We ran HSE06 on orthorhombic Ag2GeSSe2 (space group Cmc21, no. 36) and found that its electronic dielectric constant is 7.30, its refractive index is 2.70, its refractive index anisotropy (Δn) is 0.091, its reflectivity below the band gap is 0.211 and its high-frequency polarizability α_∞ is 23.2 Å³ per formula unit.